Simulation summary

transition-state theory on ωB97M-V//r2SCAN+rVV10 run on a-HfO2 with an OH site density of 6.7 sites/nm², isopropoxodimethylaluminium adsorbed, lateral cell area 1.19 nm², under 10 Pa of gas (remark: not checked against measurements; includes a rearrangement of the surface; one patch of a glass that a learned potential made) finished: log10 of the fractional coverage of physisorbed or chemisorbed intact molecules in equilibrium with the gas at 250 °C, not counting reactions = 0.0
transition-state theory on optB88-vdW//r2SCAN+rVV10 run on clean TiN(100) surface, MoCl5 adsorbed on a full inhibitor layer of butylphosphonic acid (bound by BuPO3H2 → PC4H10O3* + ½ H2; 5.6 per nm²), less one molecule per cell,, lateral cell area 1.78 nm², under 10 Pa of gas (remark: not checked against measurements; each molecule is taken to wait as the bound ion; the adsorbed precursor is ionized, so this holds only at about one per cell; with estimated vibrations) finished: log10 of the fractional coverage of physisorbed or chemisorbed intact molecules in equilibrium with the gas at 400 °C, not counting reactions = -1.9
transition-state theory on rev-vdW-DF2//r2SCAN+rVV10 run on amorphous Si3N4, surface groups: 4.3 NH2/nm² + 4.3 NH/nm², tricarbonyl(trimethylenemethane)ruthenium adsorbed on a full inhibitor layer of 2,2,6,6-tetramethyl-3,5-heptanedione (enol) (bound by Hthd + NH2* → C11H19O2* + NH3; 1.7 per nm²), lateral cell area 1.16 nm², under 10 Pa of gas (remark: not checked against measurements; one patch of a glass that a learned potential made; the slab has a lower form; with estimated vibrations) finished: log10 of the fractional coverage of physisorbed or chemisorbed intact molecules in equilibrium with the gas at 250 °C, not counting reactions = -10.1
transition-state theory on ωB97M-V//r2SCAN+rVV10 run on amorphous SiO2 with 4.1 OH per nm², tetraisopropoxohafnium adsorbed on a full inhibitor layer of bis(dimethylamino)dimethylsilane (bound by SiMe2(NMe2)2 + H* → SiC4H12N* + C2H7N; 2.1 per nm²), 1.45 nm² cell, gas at 10 Pa (remark: not checked against measurements; one patch of a glass that a learned potential made; the slab has a lower form; with estimated vibrations) finished: log10 of the fractional coverage of physisorbed or chemisorbed intact molecules in equilibrium with the gas at 250 °C, not counting reactions = -6.4
transition-state theory on rev-vdW-DF2//r2SCAN+rVV10 run on bare Ru(0001), tetrakis(dimethylamido)hafnium adsorbed on a full inhibitor layer of 1,2,4-triazole (bound by triazole → C2H3N3*; 3.8 per nm²), less one molecule per cell,, 1.57 nm² cell, gas at 10 Pa (remark: not checked against measurements; it binds more strongly between the inhibitors; with estimated vibrations) finished: log10 of the fractional coverage of physisorbed or chemisorbed intact molecules in equilibrium with the gas at 250 °C, not counting reactions = -8.4
transition-state theory on ωB97M-V//r2SCAN+rVV10 run on a-Al2O3 with an OH site density of 7.2 sites/nm², SiH3Cl adsorbed, lateral cell area 1.11 nm², under 10 Pa of gas (remark: not checked against measurements; includes a surface proton's move; one patch of a glass that a learned potential made; the slab has a lower form) finished: log10 of the fractional coverage of physisorbed or chemisorbed intact molecules in equilibrium with the gas at 250 °C, not counting reactions = -3.4
transition-state theory on r2SCAN+rVV10 run on bare W(110), tris(dimethylamino)(methyl)silane adsorbed, 1.13 nm² cell, gas at 10 Pa finished: log10 of the fractional coverage of physisorbed or chemisorbed intact molecules in equilibrium with the gas at 250 °C, not counting reactions = -0.1
transition-state theory on rev-vdW-DF2//r2SCAN+rVV10 run on bare TiSi2(001) in the C54 phase, tricarbonyl(cycloheptatriene)molybdenum adsorbed, lateral cell area 1.57 nm², under 10 Pa of gas (remark: not checked against measurements; a lower, reacted state exists; includes a rearrangement of the surface; the adsorbed molecule has a nearly broken bond; the slab has a lower form) finished: log10 of the fractional coverage of physisorbed or chemisorbed intact molecules in equilibrium with the gas at 250 °C, not counting reactions = 0.0
transition-state theory on optB88-vdW//r2SCAN+rVV10 run on bare Mo(110) surface, MoOCl4 adsorbed on a full inhibitor layer of butanal (bound by butanal → C4H7O* + ½ H2; 5.9 per nm²), less one molecule per cell,, lateral cell area 1.54 nm², under 10 Pa of gas (remark: not checked against measurements; it binds more strongly between the inhibitors; the adsorbed precursor is ionized, so this holds only at about one per cell; with estimated vibrations) finished: log10 of the fractional coverage of physisorbed or chemisorbed intact molecules in equilibrium with the gas at 400 °C, not counting reactions = -0.3
transition-state theory on HSE06-D3(BJ)//r2SCAN+rVV10 run on a-TiO2 with an OH site density of 4.1 sites/nm², tetrakis(dimethylamido)titanium adsorbed on a full inhibitor layer of (dimethylamino)trimethylsilane (bound by SiMe3(NMe2) + H* → SiC3H9* + C2H7N; 3.4 per nm²), less one molecule per cell,, lateral cell area 1.46 nm², under 10 Pa of gas (remark: not checked against measurements; one patch of a glass that a learned potential made; with estimated vibrations) finished: log10 of the fractional coverage of physisorbed or chemisorbed intact molecules in equilibrium with the gas at 250 °C, not counting reactions = -7.2
transition-state theory on optB88-vdW//r2SCAN+rVV10 run on bare Cu(111), tetrakis(ethylmethylamido)hafnium adsorbed on a full inhibitor layer of acetylacetone (enol) (bound by Hacac → C5H7O2* + ½ H2; 2.7 per nm²), less one molecule per cell,, 1.48 nm² cell, gas at 10 Pa (remark: not checked against measurements; with estimated vibrations) finished: log10 of the fractional coverage of physisorbed or chemisorbed intact molecules in equilibrium with the gas at 250 °C, not counting reactions = -3.7
transition-state theory on optB88-vdW//r2SCAN+rVV10 run on bare Pt(111), tricarbonyl(trimethylenemethane)ruthenium adsorbed on a full inhibitor layer of ethanol (bound by EtOH → C2H5O* + ½ H2; 4.2 per nm²), less one molecule per cell,, 1.67 nm² cell, gas at 10 Pa (remark: not checked against measurements; with estimated vibrations) finished: log10 of the fractional coverage of physisorbed or chemisorbed intact molecules in equilibrium with the gas at 250 °C, not counting reactions = -6.8
transition-state theory on HSE06-D3(BJ)//r2SCAN+rVV10 run on Cu2O(100) with 5.6×10¹⁴ cm⁻² bridging OH (copper native oxide model), tetrakis(dimethylamido)hafnium adsorbed on a full inhibitor layer of butylphosphonic acid (bound by BuPO3H2 + OH* → PC4H10O3* + H2O; 5.6 per nm²), less one molecule per cell,, lateral cell area 1.43 nm², under 10 Pa of gas (remark: not checked against measurements; the reference layer relaxed to a lower form; with estimated vibrations) finished: log10 of the fractional coverage of physisorbed or chemisorbed intact molecules in equilibrium with the gas at 250 °C, not counting reactions = -9.1
transition-state theory on optB88-vdW//r2SCAN+rVV10 run on bare NiSi(010) slab cut from the Pnma cell with b as its shortest edge, H2 adsorbed, lateral cell area 1.13 nm², under 10 Pa of gas (remark: not checked against measurements; the slab has a lower form) finished: log10 of the fractional coverage of physisorbed or chemisorbed intact molecules in equilibrium with the gas at 250 °C, not counting reactions = -9.6
transition-state theory on r2SCAN+rVV10 run on a-Ta2O5 with an OH site density of 4.7 sites/nm², bis(ethylcyclopentadienyl)ruthenium adsorbed on a full inhibitor layer of butylphosphonic acid (bound by BuPO3H2 + OH* → PC4H10O3* + H2O; 4.7 per nm²), less one molecule per cell,, lateral cell area 1.27 nm², under 10 Pa of gas (remark: not checked against measurements; one patch of a glass that a learned potential made; the reference layer relaxed to a lower form; the slab has a lower form; with estimated vibrations) finished: log10 of the fractional coverage of physisorbed or chemisorbed intact molecules in equilibrium with the gas at 250 °C, not counting reactions = -8.0
transition-state theory on rev-vdW-DF2//r2SCAN+rVV10 run on a-Si2N2O (NH2: 1.7 nm⁻², OH: 3.4 nm⁻², NH: 3.4 nm⁻²), RuO4 adsorbed, lateral cell area 1.18 nm², under 10 Pa of gas (remark: not checked against measurements; an electron probably moves on adsorption; one patch of a glass that a learned potential made; the slab has a lower form) finished: log10 of the fractional coverage of physisorbed or chemisorbed intact molecules in equilibrium with the gas at 250 °C, not counting reactions = -8.1
transition-state theory on optB88-vdW//r2SCAN+rVV10 run on amorphous WO3 with 4.1 OH per nm² (a model of tungsten's native oxide), MoO2Cl2 adsorbed, 1.46 nm² cell, gas at 10 Pa (remark: not checked against measurements; one patch of a glass that a learned potential made) finished: log10 of the fractional coverage of physisorbed or chemisorbed intact molecules in equilibrium with the gas at 250 °C, not counting reactions = -6.5
transition-state theory on optB88-vdW//r2SCAN+rVV10 run on AlN(0001), with NH2 on three in four of the top Al atoms and NH3 on the rest, tricarbonyl(trimethylenemethane)ruthenium adsorbed, 1.00 nm² cell, gas at 10 Pa (remark: not checked against measurements; the polar slab has an unscreened field) finished: log10 of the fractional coverage of physisorbed or chemisorbed intact molecules in equilibrium with the gas at 250 °C, not counting reactions = -7.8